* silicon-I, substitutional bismuth dopant adjacent to a substitutional carbon dopant (Bi_Si–C_Si), total spin moment of 1 μB in the 0 charge state and 0 μB in the -1 charge state: HSE06 hybrid DFT (remark: from an extrapolated curve; such barriers missed their lab check, and real ones can be far lower) classical capture barrier from the configuration-coordinate curves (hole capture at charge -1) 1.44 eV
* single Ir_Mo defect on a site 0.7 Å under the stepped (321) surface of Mo: rev-vdW-DF2 (remark: this method missed its lab check on pure metals) substitution energy (Ir taken from solid Ir, Mo returned to solid Mo) -0.42 eV, segregation energy (from the like site 4.0 Å deep, negative if this site is favored) -0.66 eV
* clean (111) surface of Al, reaction Cl* + SiH3* → SiH3Cl (ligand's removal by a reducing agent's fragment; following SiH3Cl → SiH3* + Cl*; the grafted Si is bonded to one Al of the surface), A = 1.10 nm² per surface cell: r2SCAN+rVV10 (remark: not checked against measurements) activation barrier 1.15 eV
* gaseous FeOF, name: fluorooxoiron: binary-encounter-Bethe (BEB) theory on G0W0 levels//ωB97X-D3(BJ) (remark: not checked against measurements; a ground state's spin is unsure) electron-impact ionization rate coefficient (Maxwellian electrons, kT = 2 eV) 6.9e-17 m³/s, electron-impact ionization rate coefficient (Maxwellian electrons, kT = 3 eV) 7.3e-16 m³/s, electron-impact ionization rate coefficient (Maxwellian electrons, kT = 5 eV) 5.8e-15 m³/s, electron-impact ionization rate coefficient (Maxwellian electrons, kT = 10 eV) 3.4e-14 m³/s
* α-cristobalite SiO2(101) with a single-silanol density of 4.9 nm⁻², band of the Si-O stretch of OH bonded to Si (mixed with the bend of OH bonded to Si; motion of the slab's own bonds; the lower in wavenumber of 2 such; 2 modes per cell) at the reacting site after the step O-HfBr3* + H2O → O-HfBr2(OH)* + HBr (earlier: HfBr4 binds at O-H and loses Br as HBr), in-plane cell area of 1.6 nm²: rev-vdW-DF2 (remark: such values missed their lab check in r2SCAN+rVV10; the product may have lower forms) harmonic wavenumber (intensity-weighted mean) 875 cm-1
* substrate-free HfO2 film with a thickness of 2 cation layers, cut parallel to the (001) plane of the polar Pca21 crystal, bulk P ∥ c, 1×2 cell, 1 × (O²⁻ addition at the +P face, O²⁻ removal at the −P face) per 52 Å² cell, ±P as cut: HSE06 on r2SCAN+rVV10 geometries (remark: not checked against measurements; the film left that phase as it relaxed, and what it became depends on the search; rough, as the bare film leaves this phase) energy change from the bare film (per pair of charges put on the faces, negative if favorable) -0.608 eV
* Hf(HF)(NH)F2* dissociation into Hf(NH)F2* and HF* on the Hf/N-terminated HfN(100) surface: RPBE//rev-vdW-DF2 (remark: freeing the products takes more than this barrier; no saddle, as the path falls straight to the products; a reactant or product has no intact minimum; the top lies below the separated reactants or products) energy of the proposed path's top above the adsorbed reactant -0.27 eV
* amorphous Ga-Zn oxide (Ga:Zn = 1:1), Zn atom (bonded to 4 O; 3.91 Å from the defect) at an O vacancy holding two H (charge +2; as one H on metal and a hydroxyl; the missing O was bonded to 2 Ga and 1 Zn; nearest metals Zn at 1.7 Å, Ga at 1.8 Å, Ga at 3.0 Å, Ga at 3.1 Å and Ga at 3.6 Å): r2SCAN meta-GGA (remark: not checked against measurements; a learned potential made the glass; includes a lasting rearrangement of the glass; without the cell's charged background, about 0.2 eV higher per unit of positive charge; with the core hole its sign may differ) initial-state Zn 1s binding-energy shift (relative to its element's mean in the defect-free film) -0.01 eV, initial-state Zn 1s binding-energy shift (relative to the same atom without the defect) -0.09 eV
* a-SnO2, reaction Sn-O + HBr → Sn-Br + H-O of one molecule with one Sn-O bond, one site picked for a low-lying product, d(Sn–O) = 1.98 Å, ∠Sn–O–Sn = 125°, attacked Sn bound to 6 O, leaving O to 2 Sn: r2SCAN+rVV10 (remark: this method missed its lab check on reaction energies; a learned potential made the glass; other bonds change too; the search is unsure in glasses with a metal; the molecule falls apart with no barrier; includes a lasting rearrangement of the glass) free energy of reaction (each gas at 1 bar, 25 °C) 0.60 eV, free energy of reaction (each gas at 1 bar, 400 °C) 1.25 eV, free energy of reaction (each gas at 1 bar, 900 °C) 2.09 eV
* 4H-silicon carbide in P6_3mc, scandium substituting for silicon adjacent to oxygen in an interstitial position (Sc_Si–O_i), 4H polytype, charge 0, spin 1/2, on the quasi-cubic site of Si, about Cs symmetry, nucleus: Sc with 1 O at 2.03 Å and 5 C at 2.08 to 2.77 Å, part of the defect, 2.42 Å from the atom with the most spin: DD-PBE0 on HSE06 geometries (remark: transition-metal guests' couplings missed their lab check) isotropic ⁴⁵Sc hyperfine coupling a -23.1 MHz, axial ⁴⁵Sc hyperfine coupling b (A∥ = a + 2b) 5.30 MHz
* amorphous InGaZnO_x (In/Ga/Zn molar ratio 5/1/6), In atom (neighbours O at 2.08, 2.08, 2.11, 2.12 and 2.25 Å; nearest metal Zn at 3.07 Å; 2.55 Å from the defect) at interstitial H (charge +1; as a hydroxyl; nearest metals In at 2.5 Å, In at 2.6 Å, In at 2.7 Å, Ga at 2.7 Å and Zn at 3.0 Å): r2SCAN meta-GGA (remark: such values missed their lab check, which had only other elements; a learned potential made the glass) quadrupole coupling C_Q of ¹¹⁵In 169 MHz, field-gradient asymmetry η 0.82
* amorphous indium gallium oxide with an atomic In:Ga ratio of 1:5, Ga atom (bonded to 4 O; 3.60 Å from the defect) at interstitial H (charge -1; as H on metal; nearest metals Ga at 1.5 Å, In at 2.3 Å, Ga at 2.3 Å, Ga at 3.5 Å and Ga at 3.5 Å): r2SCAN meta-GGA (remark: such values missed their lab check; a learned potential made the glass; usually not the lowest form at this charge; includes a lasting rearrangement of the glass) quadrupole coupling C_Q of ⁷¹Ga 26.4 MHz, field-gradient asymmetry η 0.66
* •N≡Ga3 dangling bond with an added F, near the interface of HfO2 on GaN(0001), interface 2 (HfO2 on N-polar GaN(000-1)), 1.2 Å into the GaN: r2SCAN meta-GGA (remark: one site in one model; shallow levels aren't counted; a lower structure may be missing; the passivant doesn't stay bonded at the defect; the defect moves or rebonds away from this site; its depth differs with its charge) stable charge with the Fermi level at the VBM of GaN -1 e, stable charge with the Fermi level at the CBM of GaN -2 e
* β-Si3N4(0001) slab with 6.0 NH2 and 6.0 NH surface sites per nm², reaction N-H* + Zr(OMe)4 → N-Zr(OMe)3* + MeOH (first ligand exchange), in-plane supercell area of 1.50 nm²: r2SCAN+rVV10 (remark: charges from the smooth valence density) Bader charge of the reacting H atom at the transition state 0.57 e, Bader charge of the reacting Zr atom at the transition state 2.59 e, Bader charge of the reacting O atom at the transition state -1.24 e
* zinc-blende gallium arsenide, beryllium substituting for gallium adjacent to silicon substituting for gallium (Be_Ga–Si_Ga), charge 0, atom: Be with 4 As at 2.28 to 2.34 Å, part of the defect: HSE06 ΔSCF on r2SCAN geometries (remark: such values missed their lab check, which had only other elements; one k-point can split like atoms by about 0.3 eV) core-level Be 1s binding-energy shift (relative to Be on Ga's site at charge -1) 0.31 eV
* EtSH adsorbed on amorphous Ta2O5 with 4.7 OH per nm², non-dissociative adsorption, θ = 0.79 nm⁻²: r2SCAN+rVV10 (remark: not checked against measurements; one small patch, and a learned potential made the glass; the surface is metastable, as it has a lower form) adsorption energy (negative if bound) -0.91 eV